Computed values

Compound; Case; Functional; Remark; Median log10 gas permeability over 5 cells (mol·m⁻¹·s⁻¹·Pa⁻¹, dilute limit, 200 °C); Median log10 gas permeability over 5 cells (mol·m⁻¹·s⁻¹·Pa⁻¹, dilute limit, 400 °C); Median log10 gas permeability over 5 cells (mol·m⁻¹·s⁻¹·Pa⁻¹, dilute limit, 900 °C)
SiO2 glass of ordinary density modelled by the bond-switching method; one NH3 molecule; transition-state theory on r2SCAN+rVV10; "not checked against measurements; the glass is a bond-switching model; uncertain by an order of magnitude or more; a real film may be far more permeable; in some cells a lower path may be missing"; -20.8; -19.2; -17.7